[DFT-r2SCAN] Cd2InSn (No. 123): volume = 24.4 A^3/atom